With N12-SX, we obtain for cubic perovskite RbCaH3 a calculated widest gap near the Fermi level of 4.469 eV and a calculated gap between filled and empty levels of 4.469 eV. With HISS, we obtain for substitutional gallium on the indium site (site 3 of 4) in In2AlPSb2 (space group P3m1) (1 of 16 replaced) a calculated widest gap near the Fermi level of 0.511 eV and a calculated gap between filled and empty levels of 0.511 eV.